Computed values

Ni(acac)2 precursor on bare Cu(111) (molecular adsorbate, areal density 0.67 nm⁻²) was studied in r2SCAN+rVV10, where its shortest bond from adsorbate Ni to surface Cu equals 2.96 Å and its largest change in Ni-O bond length on adsorption equals 0.012 Å.